Calculated properties

hafnium osmium boride (HfOs₂B₂) in Fddd (spin-unpolarized) was studied in DFT (r2SCAN), where its formation energy equals -0.34 eV/atom.
rubidium iron fluoride (RbFe₂F₆) in Imma was studied in r2SCAN+U, where its net magnetic moment equals 0.00 μB/atom.
AlCd₂N₄P in I4̄2m was studied in r2SCANh, where its net magnetic moment equals 0.00 μB/atom.
Within hybrid DFT (HSE06), silver tantalum molybdenum sulfide (AgTaMo₂S₆) in Cm is found to have a calculated least direct gap of 1.47 eV, a density of 5.62 g/cm³ and an energy above competing phases of -12 meV/atom.
Within DFT-PBE, KVF6 in R-3m is found to have a net magnetic moment of 0.00 μB/atom.
Within DFT-PBE, yttrium cobalt silicide (YCo₂Si) in R3̄m is found to have a density of 6.04 g/cm³, an energy above competing phases of 104 meV/atom, a cohesive energy of 5.19 eV/atom and a states at Fermi level of 0.88 per eV per atom.
Within HSEsol, the Cs-Cu-Bi compound Cs₂CuBi in Cmcm is found to have a formation energy of -0.31 eV/atom.
MgP4 in P21/c was studied in DD-r2SCANH, where its calculated band gap equals 1.37 eV.